First-principles data

## monoclinic hafnium(IV) oxide in P2₁/c, In(Hf), charge +1, spin 1, about C1 symmetry, nucleus: O with 3 Hf at 2.04 to 2.16 Å, 2.65 Å from the atom with the most spin
PBEsol on HSE06 geometries results
remark: a lower, rearranged state exists
isotropic part of the ¹⁷O hyperfine tensor: -3.95 MHz
¹⁷O anisotropic hfi parameter (A∥ − a)/2: -9.12 MHz
oxygen-17 quadrupole coupling constant (QCC): -1.79 MHz
Voronoi spin population of the atom: 0.117 electrons

## reaction TiCpCl3* → Ti(cyclo[CCHCHCHCH])Cl3* + H* on Al-terminated Al3Ti(110)
r²SCAN+rVV10//rev-vdW-DF2 results
remark: this method puts whole depositions too far uphill; may include the slab's own magnetism
reaction energy relative to isolated adsorbed species, without coadsorbate interactions: -0.30 eV

## F-43m GaAs host with carbon incorporated at 1.56% of the arsenic lattice positions (3.4×10²⁰ cm⁻³), periodically repeated neutral dopants, lattice constants fixed at the undoped r2SCAN values, no SOC
LAK on r²SCAN geometries results
remark: not checked against measurements
energy separation of the L valley from the lowest conduction band minimum in the undoped crystal: 0.271 eV
change in L-valley energy upon doping, measured from the conduction band edge: 0.093 eV

## Ru1 Si1 Ti1 in Pnma, r²SCAN meta-GGA geometry, axes labelled c, a, b from longest to shortest
r²SCAN + Boltzmann transport with a constant mean free path results
remark: not checked against measurements
three-axis average of the transverse orbital MR at a field-mean free path product of 100 T nm: 1.6 %
three-axis average of the transverse orbital MR at a field-mean free path product of 1000 T nm: 58 %
orbital Δρ_∥/ρ_0 averaged over three axes at Bℓ = 100 T·nm: 0.43 %
orbital Δρ_∥/ρ_0 averaged over three axes at Bℓ = 1000 T·nm: 7.3 %